formula, symmetry, theory, remark, bulk modulus [GPa]
La4Rh4AgAu, C2/m, r2SCAN, -, 83
Hg7S5Se2, R3m, PET-OMAD-S (machine-learned potential), -, 55
TiNiSi, F-43m, LDA, -, 184
Au2AgGa, R-3m, PBEsol, -, 130
Ba2Y2Ag2SeS5, Cm, MACE-MPA-0 (machine-learned potential), -, 52
Cd4AsP7, P2, PBEsol, -, 53
BaBiBO4, C2/m, SevenNet-l3i5 (machine-learned potential), -, 40
Lu6In3PN2, C2/m, PBEsol, -, 88
VWB4, Immm, PBEsol, -, 323
Ga2B2AsBi3, C2, PBEsol, -, 65
CsInBiH, P3m1, PET-MAD-S 1.6 (machine-learned potential), -, 21
NaAgTe, F-43m, SevenNet-0 (machine-learned potential), -, 31
V4N2PAs, P-6m2, PBEsol, -, 233
HfZnIn2, P4/mmm, PBEsol, -, 97
La2Ni8AlSi, Immm, PBEsol, -, 146
TiNi4, I4/m, HSE06, -, 205
TaTiMo2P4, Amm2, PET-OMat-S (machine-learned potential), -, 182
Mg4S5O3, R3, PBEsol, -, 80
CsNaMg2Sb2, P-3m1, PBEsol, -, 24
Hf2ZrTi3Nb3Pd3, Cmm2, PBEsol, -, 153
Ti2W7, P-3m1, PBEsol, -, 271
Zr6InAl, Pm-3, SevenNet-l3i5 (machine-learned potential), -, 86
CuTlSe2, P-4m2, PET-OMAD-S (machine-learned potential), -, 56
ZnHg4Se5, I-4, MACE-MPA-0 (machine-learned potential), -, 42
RuZn2, P4/mmm, HSE06, -, 118
ZrOHI, R-3m, rVV10, -, 53
AuPdIn2, Pm, PBEsol, doubtful: it relaxed to a cell whose proportions differ from the given one's by over 8%, 102
Zr2TeS, Pmc2_1, MACE-MPA-0 (machine-learned potential), -, 87
Ti2RhCuAl2, P-6m2, MACE-MPA-0 (machine-learned potential), -, 140
NaLiMgS2, P3m1, PET-MAD-S 1.6 (machine-learned potential), -, 37
SrAl2Te4, I422, r2SCAN, -, 27
BaSrZn2, P4/mmm, PET-MAD-S 1.6 (machine-learned potential), -, 26